Computed values

Calculations on tetragonal Cs2MgPbTe4 in I-42m with DFT (LDA) (remark: doubtful: the gap is so narrow that the bands may be inverted) yield a hole effective mass (harmonic mean over directions) of 0.442 m_e.
With rev-vdW-DF2, we obtain for trigonal AlPSiS in P3m1 a hole effective mass (harmonic mean over directions) of 0.470 m_e, a polycrystalline shear modulus in the Voigt-Reuss-Hill approximation of 22.50 GPa, a Hill-averaged Young's modulus of 56.14 GPa, an elastic constant C11 of 137.5 GPa and an elastic constant C12 of 29.89 GPa.
Calculations on Bi2STeI2 in P3m1 with r2SCAN+rVV10 yield a hole effective mass (harmonic mean over directions) of 0.839 m_e.
Calculations on Li6PO5I in F-43m with BLYP yield a hole effective mass (harmonic mean over directions) of 3.474 m_e.
With BEEF-vdW, we obtain for triclinic ZnIn3PSe4 in P1 a hole effective mass (harmonic mean over directions) of 0.292 m_e.
With AM05, we obtain for hexagonal RbAlPH in P63mc a hole effective mass (harmonic mean over directions) of 0.828 m_e.
With OFR2, we obtain for Sc4AlN5 in Immm a hole effective mass (harmonic mean over directions) of 0.374 m_e.
With r2SCAN+SOC, we obtain for HgZnSe2 in I-42d a hole effective mass (harmonic mean over directions) of 0.117 m_e.
Calculations on tetragonal Be2CuGaS4 in I-42m with MVS yield a hole effective mass (harmonic mean over directions) of 0.739 m_e.
Calculations on Y2ScInN4 in R3m with DFT (PBEsol) yield a hole effective mass (harmonic mean over directions) of 0.421 m_e.
With DFT (LDA), we obtain for orthorhombic KSnH in Ama2 a hole effective mass (harmonic mean over directions) of 0.513 m_e, a polycrystalline shear modulus in the Voigt-Reuss-Hill approximation of 10.47 GPa, a Hill-averaged Young's modulus of 26.50 GPa, a Poisson's ratio (Voigt–Reuss–Hill average) of 0.265 and an aggregate compressional wave velocity VP of 3.047 km/s.
Calculations on cubic NbCoPb in F-43m with DFT (LDA) (remark: doubtful) yield a hole effective mass (harmonic mean over directions) of 1.267 m_e.
With DFT (r2SCAN), we obtain for orthorhombic BaMgPt2O6 in Amm2 a hole effective mass (harmonic mean over directions) of 2.099 m_e.
Calculations on monoclinic CdPb3SSeTe2 in Cm with vdW-DF2 yield a hole effective mass (harmonic mean over directions) of 0.234 m_e.
Calculations on trigonal CsKCd2P2 in P-3m1 with TM yield a hole effective mass (harmonic mean over directions) of 0.119 m_e.
Calculations on orthorhombic AgSbS2 in Pnma with r2SCAN+D3(BJ)-ATM yield a hole effective mass (harmonic mean over directions) of 1.338 m_e.
Calculations on tetragonal ScBiV2O8 in I-4m2 with SG4 yield a hole effective mass (harmonic mean over directions) of 1.085 m_e.
Calculations on orthorhombic CaAu2GeS4 in I222 with DFT (r2SCAN) yield a hole effective mass (harmonic mean over directions) of 0.593 m_e.
Calculations on Ca2BiI in R-3m with DFT (PBEsol) yield a hole effective mass (harmonic mean over directions) of 0.340 m_e, a polycrystalline shear modulus in the Voigt-Reuss-Hill approximation of 14.66 GPa, a Hill-averaged Young's modulus of 37.05 GPa, an elastic constant C11 of 50.08 GPa and an elastic constant C12 of 17.95 GPa.
Calculations on tetragonal In3Ga2N5 in I-4m2 with AK13 yield a hole effective mass (harmonic mean over directions) of 0.252 m_e.
With DFT (PBEsol), we obtain for hexagonal RbBaCO3F in P-6m2 (remark: doubtful) a hole effective mass (harmonic mean over directions) of 5.041 m_e.
With r2SCAN+rVV10, we obtain for triclinic AuPbAsO4 in P-1 (remark: doubtful) a hole effective mass (harmonic mean over directions) of 2.804 m_e.
Calculations on orthorhombic SbPO4 in Cmcm with DFT (r2SCAN) (remark: doubtful) yield a hole effective mass (harmonic mean over directions) of 0.682 m_e.
With DFT (PBEsol), we obtain for triclinic Au2CdGeSe2S2 in P1 a hole effective mass (harmonic mean over directions) of 0.482 m_e, a polycrystalline shear modulus in the Voigt-Reuss-Hill approximation of 12.38 GPa, a Hill-averaged Young's modulus of 32.04 GPa, a Poisson's ratio (Voigt–Reuss–Hill average) of 0.294 and an aggregate compressional wave velocity VP of 2.458 km/s.
With DFT (PBEsol), we obtain for RbKZnO2 in I4mm a hole effective mass (harmonic mean over directions) of 2.137 m_e, a polycrystalline shear modulus in the Voigt-Reuss-Hill approximation of 13.19 GPa, a Hill-averaged Young's modulus of 34.58 GPa, an elastic constant C11 of 40.87 GPa and an elastic constant C12 of 17.42 GPa.
With DFT (r2SCAN), we obtain for monoclinic MgP2O6 in C2/m (remark: doubtful) a hole effective mass (harmonic mean over directions) of 1.909 m_e.
With DFT (r2SCAN), we obtain for Sn4SSeTe2 in Pm a hole effective mass (harmonic mean over directions) of 0.301 m_e.
Calculations on monoclinic Sn3GeSe4 in Cm with rVV10 yield a hole effective mass (harmonic mean over directions) of 0.624 m_e, a polycrystalline shear modulus in the Voigt-Reuss-Hill approximation of 5.79 GPa, a Hill-averaged Young's modulus of 15.63 GPa, a highest Γ-point phonon frequency of the simulation cell of 213.0 1/cm, an E_mix (ref. GeSe and SnSe, both I4/m) of 4.651 meV per atom and a Poisson's ratio (Voigt–Reuss–Hill average) of 0.349.
Calculations on rhombohedral Sr2CuO2Cl in R-3m with DFT (r2SCAN) (remark: doubtful) yield a hole effective mass (harmonic mean over directions) of 9.197 m_e.
Calculations on Cu3NbSe3Te in R3m with r2SCAN+D3(BJ)-ATM yield a hole effective mass (harmonic mean over directions) of 0.524 m_e.
Calculations on rhombohedral Mg2Zn3S2Te3 in R3m with DFT (r2SCAN) yield a hole effective mass (harmonic mean over directions) of 0.331 m_e.
With r2SCAN+D3(BJ)-ATM, we obtain for monoclinic Sr2Ag2Se3 in C2/m a hole effective mass (harmonic mean over directions) of 0.422 m_e.